DFT results

Compound & Space group & Case & Method & Remark & Result \\
\hline
Ge$_5$Si$_9$ & Imm2, orthorhombic & +1.12% shear strain between [100] and [001] & Tersoff (force field) & - & E$_{strained}$ − E$_{unstrained}$ 0.564 meV atom⁻¹; tangential stress 0.772 GPa \\
LiNaO & P4/nmm, tetragonal & -2.4% biaxial strain in the (001) plane, other dimensions held & WC & - & E$_{strained}$ − E$_{unstrained}$ 5.959 meV atom⁻¹; average in-plane stress (tensile positive) -3.988 GPa \\
Cu2ZnSnSSe3 & Cm & +2% biaxial strain in the (001) plane & PBEsol+D3(BJ) & - & E$_{strained}$ − E$_{unstrained}$ 3.662 meV atom⁻¹; average in-plane stress (tensile positive) 1.383 GPa \\
ordered Ge$_{0.6}$Si$_{0.4}$ & R3m, rhombohedral & +3% biaxial strain in the (100) plane & GFN1-xTB (tight binding) & - & E$_{strained}$ − E$_{unstrained}$ 18.36 meV atom⁻¹; average in-plane stress (tensile positive) 3.942 GPa \\
La-123 & Pmmm, orthorhombic & -2% uniaxial strain along [001] & DFT (PBE) & - & E$_{strained}$ − E$_{unstrained}$ 2.385 meV atom⁻¹; longitudinal stress in uniaxial tension (+) or compression (−) -2.576 GPa \\
lithium hydride & Fm$\bar{3}$m, cubic & +1% uniaxial strain along [111] & DFT-LDA & - & E$_{strained}$ − E$_{unstrained}$ 0.174 meV atom⁻¹; longitudinal stress in uniaxial tension (+) or compression (−) 1.080 GPa \\
La$_2$SSe$_2$ & P$\bar{6}$m2, hexagonal & -1.2% biaxial strain in the (10-10) plane & DFT (PBE) & - & E$_{strained}$ − E$_{unstrained}$ 2.149 meV atom⁻¹; average in-plane stress (tensile positive) -0.809 GPa \\
HfTiCSi & R3m & +4.5% biaxial strain in the (0001) plane & CHGNet 0.3.0 (machine-learned potential) & - & E$_{strained}$ − E$_{unstrained}$ 30.70 meV atom⁻¹; average in-plane stress (tensile positive) 7.529 GPa \\
γ-gallium(II) selenide & - & -0.8% biaxial strain in the (0001) plane & PBE+D3(BJ) & - & E$_{strained}$ − E$_{unstrained}$ 1.266 meV atom⁻¹; average in-plane stress (tensile positive) -0.913 GPa \\
germanium oxide & Pccn, orthorhombic & +3% biaxial strain in the (001) plane & rigid-ion Morse (force field) & - & E$_{strained}$ − E$_{unstrained}$ 12.57 meV atom⁻¹; average in-plane stress (tensile positive) 4.298 GPa \\
NbNi9Al2 & P4/mmm & -1.5% uniaxial strain along [100] & optB88-vdW & - & E$_{strained}$ − E$_{unstrained}$ 1.357 meV atom⁻¹; longitudinal stress in uniaxial tension (+) or compression (−) -2.622 GPa \\
Zr$_3$Si$_3$N$_8$ & R3, rhombohedral & +1.2% biaxial strain in the (0001) plane & r2SCAN meta-GGA & - & E$_{strained}$ − E$_{unstrained}$ 2.886 meV atom⁻¹; average in-plane stress (tensile positive) 3.368 GPa \\
VSnS$_2$Se$_2$ & - & 2D form, +0.75% uniaxial strain in its plane, at right angles to a shortest lattice vector & MACE-MPA-0 (machine-learned potential) & - & E$_{strained}$ − E$_{unstrained}$ 0.331 meV atom⁻¹; uniaxial membrane stress (negative in compression) 0.361 N/m \\
ordered Hf$_{0.5}$Ti$_{0.5}$O$_2$ & Pmmm, orthorhombic & +4.5% shear strain between [100] and [001] & PET-OMat-S (machine-learned potential) & - & E$_{strained}$ − E$_{unstrained}$ 7.441 meV atom⁻¹; tangential stress 4.499 GPa \\
ordered Mg$_{0.5}$Zn$_{0.5}$SiN$_2$ & P2$_1$, monoclinic & +1.5% biaxial strain in the (001) plane & PET-OMAD-S (machine-learned potential) & - & E$_{strained}$ − E$_{unstrained}$ 4.961 meV atom⁻¹; average in-plane stress (tensile positive) 4.993 GPa \\
ordered MoS$_{0.25}$Se$_{1.75}$ & Pm, monoclinic & -1.5% biaxial strain in the (001) plane & PET-MAD-S 1.6+D3(BJ) (machine-learned potential) & - & E$_{strained}$ − E$_{unstrained}$ 5.647 meV atom⁻¹; average in-plane stress (tensile positive) -3.071 GPa \\
SiZrO$_4$ & I$\bar{4}$m2, tetragonal & -1.2% biaxial strain in the (001) plane & rigid-ion Morse (force field) & doubtful: it relaxed to a cell whose proportions differ from the given one's by over 8% & E$_{strained}$ − E$_{unstrained}$ 4.174 meV atom⁻¹; average in-plane stress (tensile positive) -4.781 GPa \\
ordered Hg$_{0.5}$Zn$_{0.5}$S & P3m1, trigonal & -1.6% biaxial strain in the (0001) plane & PET-OMAD-S+D3(BJ) (machine-learned potential) & - & E$_{strained}$ − E$_{unstrained}$ 3.653 meV atom⁻¹; average in-plane stress (tensile positive) -1.725 GPa \\
CoNi$_3$Si$_8$ & C2/m, monoclinic & -2% biaxial strain in the (100) plane & GFN1-xTB (tight binding) & - & E$_{strained}$ − E$_{unstrained}$ 5.155 meV atom⁻¹; average in-plane stress (tensile positive) -2.645 GPa \\
Ti$_3$GeO$_8$ & P3m1, trigonal & +2% biaxial strain in the (11-20) plane & rigid-ion Morse (force field) & - & E$_{strained}$ − E$_{unstrained}$ 7.313 meV atom⁻¹; average in-plane stress (tensile positive) 2.630 GPa \\
Cd$_3$SeTe$_2$ & C222, orthorhombic & -4.5% biaxial strain in the (100) plane, other dimensions held & r2SCAN meta-GGA & - & E$_{strained}$ − E$_{unstrained}$ 49.97 meV atom⁻¹; average in-plane stress (tensile positive) -6.407 GPa \\
ordered Sn$_{0.3125}$Ge$_{0.0625}$Si$_{0.625}$ & P2, monoclinic & +2% biaxial strain in the (100) plane & PET-MAD-S 1.6 (machine-learned potential) & - & E$_{strained}$ − E$_{unstrained}$ 6.368 meV atom⁻¹; average in-plane stress (tensile positive) 2.021 GPa \\
AsB3O6 & C2 & +3% uniaxial strain along [001] & DFT-LDA & - & E$_{strained}$ − E$_{unstrained}$ 4.306 meV atom⁻¹; longitudinal stress in uniaxial tension (+) or compression (−) 4.861 GPa \\
tantalum arsenide & I4$_1$md, tetragonal & -1% biaxial strain in the (001) plane & DFT (PBE) & - & E$_{strained}$ − E$_{unstrained}$ 3.459 meV atom⁻¹; average in-plane stress (tensile positive) -3.099 GPa \\